Calculated properties

TaC (space group Fm-3m), Mn on Ta's site; optB86b-vdW on r2SCAN geometries (remark: not checked against measurements); solution energy (against bulk Mn and bulk Ta): 2.35 eV
H₂* → 2 H* on W(110); harmonic transition-state theory on rev-vdW-DF2 (remark: this method missed its lab check on barriers); log10 of the forward rate constant in s⁻¹ (200 °C): 13.0; log10 of the forward rate constant in s⁻¹ (300 °C): 13.1; log10 of the forward rate constant in s⁻¹ (400 °C): 13.1; log10 of the backward rate constant in s⁻¹ (300 °C, per site at unit coverages): 4.6; log10 of the reaction probability per collision from the gas (300 °C): 0.0
amorphous InGaZnO4 with 6.9 OH per nm², Zr atom (in C6H17N2OZr; bonded to 2 N and O, and to 2 O of the surface) of the adsorbed product of the step O-Zr(NEtMe)3* + H2O → O-Zr(NEtMe)2(OH)* + HNEtMe (earlier: Zr(NEtMe)4 binds at O-H and loses NEtMe as HNEtMe), coverage 0.86 per nm²; r2SCAN ΔSCF on r2SCAN+rVV10 geometries (remark: its lab check passed, but had no case like this; one small patch, and a learned potential made the glass; the surface is metastable, as it has a lower form; its calibration, in a metal, may not carry over; the product may have lower forms; less sure for a transition metal in a compound); core-level Zr 3d5/2 binding energy (from the vacuum level of the adsorbate-free surface, calibrated to one measured line): 185.78 eV
180° domain wall on (010) in polar orthorhombic (Pca21) ZrO₂, locally Pbca wall with reversed tetragonal pattern and polar layers in register, biaxial strain +1% across the polar axis; r2SCAN+rVV10 (remark: not checked against measurements); computed band gap (of a single domain, on the supercell's k-mesh): 4.41 eV; computed band gap (with the walls, on the supercell's k-mesh): 4.29 eV; valence band edge relative to a single domain's: -0.01 eV; conduction band edge relative to a single domain's: -0.11 eV
SiH2(NHtBu)2 adsorbed on hydroxylated monoclinic HfO2(-111), with 2.3 terminal OH and 2.3 bridging OH per nm², non-dissociative adsorption, θ = 0.76 nm⁻²; r2SCAN+rVV10; deformation energy of the surface: 1.33 eV; deformation energy of the adsorbate: 3.98 eV; interaction energy of the deformed adsorbate and surface: -7.02 eV; nonlocal dispersion term of the adsorption energy: -0.94 eV
alpha-Al₂O₃ (space group R-3c), Li incorporated on the Al sublattice (Li_Al), lowest formation energy configuration for each q; HSEsol (remark: the supercell may bias an open shell's anisotropy; not checked against measurements); lowest principal value of the elastic dipole (positive if it expands the crystal) (charge -1, Fermi level at the valence band top): -0.1 eV; middle principal value of the elastic dipole (positive if it expands the crystal) (charge -1, Fermi level at the valence band top): 9.0 eV; highest principal value of the elastic dipole (positive if it expands the crystal) (charge -1, Fermi level at the valence band top): 9.8 eV
amorphous indium gallium zinc oxide with an atomic ratio of In:Ga:Zn = 1:1:2, O atom (bonded to 1 Ga and 2 Zn; 2.48 Å from the defect) at interstitial H (charge -1; as H on metal; nearest metals Ga at 1.7 Å, In at 1.9 Å, Zn at 2.7 Å, In at 3.1 Å and Zn at 3.2 Å); r²SCAN (remark: such values missed their lab check; a learned potential made the glass; usually not the lowest form at this charge); quadrupole coupling C_Q of ¹⁷O: 5.05 MHz; field-gradient asymmetry η: 0.15
gas-phase reaction Hf(CH3)2Cp2 + Si(NH2)4 → Hf(CH3)(NH2)Cp2 + Si(CH3)(NH2)3, second reactant: a molecular model of an amino group; surface modeled: silicon nitride; ωB97X-D3(BJ); Hf-C distance (reacting bond in the first reactant): 2.25 Å; Hf-C Mayer bond order (reacting bond in the first reactant): 1.07; Hirshfeld charge on the Hf in the first reactant: 0.53 e; Si-N distance (reacting bond in the second reactant): 1.72 Å; Si-N Mayer bond order (reacting bond in the second reactant): 1.18; Hirshfeld charge on the Si in the second reactant: 0.46 e
α-quartz GeO₂, P incorporated on the Ge sublattice (P_Ge), charge +1, atom: O with 1 P at 1.55 Å and 1 Ge at 1.80 Å, 1.5 Å from the defect; HSE06 ΔSCF on r2SCAN geometries (remark: such values missed their lab check); core-level O 1s binding-energy shift (relative to the perfect crystal): 2.07 eV
C-type Y₂O₃, Mo incorporated on the Y sublattice (Mo_Y), at the 8a Wyckoff position with 6 O nearest neighbours, average distance 2.28 Å; HSE06; zero phonon line (electron capture at charge +2): 3.06 eV; relaxation energy (electron capture at charge +2): 1.12 eV; mean phonon energy (electron capture at charge +2): 77 meV; lower bound on the Huang Rhys factor (electron capture at charge +2): 14.6; classical barrier to nonradiative capture (electron capture at charge +2): 0.83 eV; emission peak if radiative (electron capture at charge +2): 1.93 eV
α-quartz SiO₂ (space group P3₂21), vacancy-Al pair (V_O–Al_Si), charge 0, spin 1/2, about C1 symmetry, nucleus: O with 2 Si at 1.60 to 1.62 Å, 1.6 Å from the atom with the most spin, the higher in isotropic coupling's size of 2 such; PBEsol on HSE06 geometries (remark: this charge is never the stable one); isotropic ¹⁷O hyperfine coupling a: -72.0 MHz; axial ¹⁷O hyperfine coupling b (A∥ = a + 2b): -8.46 MHz; quadrupole coupling eQVzz/h of ¹⁷O: -5.25 MHz; net spin on the atom (in its Voronoi cell): 0.059 electrons
4H-SiC, K incorporated on the C sublattice (K_C), Wyckoff 2b site, 4-fold coordinated by Si, mean neighbour distance 1.88 Å; HSE06; distance from the K atom to its nearest neighbour, Si (charge -1): 2.69 Å; displacement of the K atom from the lattice site (charge -1): 0.05 Å; distance from the K atom to its nearest neighbour, Si (charge -2): 2.70 Å; displacement of the K atom from the lattice site (charge -2): 0.06 Å